{"formula": "interstitial H near the Si(110)/SiO₂ interface", "case": "5.2 Å from interface 2 in a-SiO₂, bonded to 1 O for q = +1 and to 1 Si for q = -1", "xc": "TASK", "remark": "one site in one model; shallow levels aren't counted; its depth differs with its charge", "charge state of lowest formation energy with E_F at the silicon valence band edge [e]": 1, "most stable charge state for a Fermi level at the Si conduction-band edge [e]": -1}